Q: What does DFT-r2SCAN give for a silicon–vacancy defect pair (Si_Ga–V_N) in wurtzite gallium nitride (net magnetization 0 μB (q = +2), 1 μB (q = +1)) (remark: the pair isn't bound at some charges; this method missed its lab check)?
A: The charge-state transition level (+2/+1) referenced to the VBM is 1.68 eV and the charge-state transition level (+2/+1) under the CBM is 0.68 eV.

Task: estimate the transition-state theory on optB88-vdW//r2SCAN+rVV10 result for the reaction O-H* + Ru(EtCp)2 → O-Ru(EtCp)* + EtCpH (Ru(EtCp)2 = bis(ethylcyclopentadienyl)ruthenium) at a full inhibitor layer of trimethoxy(propyl)silane (bound by Si(nPr)(OMe)3 + H* → SiC5H13O2* + CH4O; 2.8 per nm²) on amorphous SiO2 surface bearing 4.1 OH groups per nm² (1.45 nm² slab cell, gas phase at 10 Pa) (remark: not checked against measurements; from a constrained structure, not a true saddle; one patch of a glass that a learned potential made; the slab has a lower form; with estimated vibrations).
Answer: decadic logarithm of the rate coefficient in s⁻¹ for reaction out of the adsorbed state at 250 °C -54.2

Q: What does RPBE + transition-state theory with a kT/h prefactor give for Si dangling bond back-bonded to two N and one O near the Si2N2O/Si(001) interface (3.5 Å into the amorphous Si2N2O from interface 1, total charge 0, reaction: Si• + H2 → Si-H + H) (remark: one path at one site in one model; not checked against measurements)?
A: The decadic logarithm of the forward rate constant in 1/s, corrected for zero-point energy, at 125 °C is 10.8 and the decadic logarithm of the forward rate constant in 1/s, corrected for zero-point energy, at 400 °C is 11.9.

Q: What does DFT-r2SCAN give for interstitial O in a-InGaZnO4 cooled at a rate of 270 K ps⁻¹ (at a site where it rests at charge 0 as a peroxide ion, with O bonded to In at 2.16 Å, In at 2.19 Å, Zn at 2.37 Å, and O bonded to Zn at 1.96 Å, Zn at 2.06 Å) (remark: a learned potential made the glass; not checked against measurements, and a related check on crystals missed; one site in one model)?
A: The charge-state transition level (0/−2) referenced to the VBM is 0.65 eV.

Q: What does r2SCAN-D4/SMD//B3LYP-D4 with 12 explicit outer waters give for the aqueous half-reaction [RuO2F(OH)(H2O)] + H2O + 2 e⁻ ⇌ [RuF(OH)5]²⁻ (remark: the method's mean absolute error on like measurements is 0.30 V; a species may have a lower form)?
A: The E° vs SHE is 0.58 V.

Task: estimate the one-shot HSE06 on r2SCAN+rVV10 orbitals and geometries result for a free-standing (-101) film of 8 cation layers cut from monoclinic (P21/c) HfO2 (with 1 × (O replaced by 2 F) on each face per 35 Å² cell) (remark: not checked against measurements; the k-mesh can miss a band edge).
Answer: ionisation energy I (mean of top and bottom faces) 9.47 eV, electron affinity χ (two-surface average) 3.54 eV and computed band gap (counting any surface states) 5.93 eV

Task: estimate the DFT-r2SCAN result for a Ga atom (bonded to 4 O; 3.73 Å from the defect) at an O vacancy (charge +2; the missing O was bonded to 3 Ga; nearest metals Ga at 1.7 Å, Ga at 2.1 Å, Ga at 2.2 Å, Ga at 2.4 Å and Ga at 3.2 Å) in amorphous In-Ga-O with In:Ga = 1:5 (remark: such values missed their lab check; a learned potential made the glass).
Answer: gallium-71 quadrupolar coupling C_Q -12.1 MHz and asymmetry parameter of the nuclear quadrupole interaction 0.69

Q: What does r2SCAN+rVV10 give for initially bare wurtzite ZnO(10-10), after adsorbing 6.0 HBr per nm² (1.34 nm² cell) (remark: a rebuilt layer, which a real surface needn't reach)?
A: The q_O from Bader analysis before modification, averaged over surface O that will bond to 1 added H is -1.25 e, the mean Bader charge of surface O bonded to 1 added H, after modification is -1.27 e, the mean d(O–Zn) of intact back bonds, pre-modification, surface O receiving 1 added H is 1.897 Å and the mean interatomic distance along intact O–Zn back bonds in the modified surface, for surface O binding 1 added H is 2.014 Å.